DFT (PBE) gives LuCoS (space group F-43m) a calculated density of 9.06 g/cm³, an energy above the convex hull of competing phases of 602 meV/atom, a cohesive energy of the solid of 4.71 eV/atom and a DOS at the Fermi level of 0.09 per eV per atom. DFT (PBE) gives Mn3Al (space group Pm-3n) a calculated density of 6.76 g/cm³, an energy above the convex hull of competing phases of 105 meV/atom, a cohesive energy of the solid of 3.85 eV/atom and a DOS at the Fermi level of 1.28 per eV per atom. r2SCAN+U predicts that NiTc2O8 (space group P-3m1) has a calculated density of 3.67 g/cm³. vdW-DF-cx gives beta-SnSe (space group Cmcm) a calculated density of 6.35 g/cm³ and an energy above the convex hull of competing phases of 7 meV/atom. Measurements on SnSe (orthorhombic distorted rock salt, Pnma) find a density of 6.18 g/cm³ (300 K). DFT (PBE) gives PdZrF6 (space group R-3) a calculated density of 3.60 g/cm³, an energy above the convex hull of competing phases of 0 meV/atom and a cohesive energy of the solid of 4.84 eV/atom. DFT (r2SCAN) predicts that Dy3Au4Si4 (space group Immm) has a calculated density of 10.72 g/cm³ and a DOS at the Fermi level of 0.319 per eV per atom. DFT (r2SCAN) predicts that Tc2OsC (space group P-3m1) has a calculated density of 13.83 g/cm³, a cohesive energy of the solid of 7.12 eV/atom and a DOS at the Fermi level of 0.426 per eV per atom. DFT (PBE) gives CsLiS (space group P4/nmm) a calculated density of 3.52 g/cm³, an energy above the convex hull of competing phases of -8 meV/atom and a cohesive energy of the solid of 2.98 eV/atom. DFT (r2SCAN) gives WRh6Pt2Zn (space group P4/mmm) a calculated density of 14.70 g/cm³, a cohesive energy of the solid of 5.56 eV/atom and a DOS at the Fermi level of 0.85 per eV per atom. r2SCAN+U gives MnInO3 (space group P63/mmc) a calculated density of 6.22 g/cm³ and an energy above the convex hull of competing phases of 4 meV/atom. DFT (r2SCAN) predicts that BaSiB2O6 (space group P21/c) has a calculated density of 4.11 g/cm³, an energy above the convex hull of competing phases of 18 meV/atom and a cohesive energy of the solid of 6.57 eV/atom. DFT (PBE) gives Ni3SnSi2 (space group Cmc21) a calculated density of 6.85 g/cm³, an energy above the convex hull of competing phases of 51 meV/atom, a cohesive energy of the solid of 4.82 eV/atom and a DOS at the Fermi level of 0.32 per eV per atom. r2SCAN+rVV10 gives KRu3O6 (space group P-1) a calculated density of 5.15 g/cm³, an energy above the convex hull of competing phases of 37 meV/atom, a cohesive energy of the solid of 5.07 eV/atom and a DOS at the Fermi level of 0.11 per eV per atom. DFT (PBEsol) predicts that Li2In3 (space group P4/m) has a calculated density of 5.76 g/cm³ and a DOS at the Fermi level of 0.33 per eV per atom. DFT (r2SCAN) predicts that Sr2Sn (space group Fm-3m) has a calculated density of 3.80 g/cm³, an energy above the convex hull of competing phases of 16 meV/atom and a cohesive energy of the solid of 3.02 eV/atom. In the lab, Sr2Sn (NiSiTi type, Pnma) shows a density of 4.29 g/cm³ (X-ray diffraction). r2SCAN+rVV10 predicts that KNb2O4 (space group Pmm2) has a calculated density of 4.78 g/cm³, an energy above the convex hull of competing phases of 44 meV/atom, a cohesive energy of the solid of 6.32 eV/atom and a DOS at the Fermi level of 0.30 per eV per atom.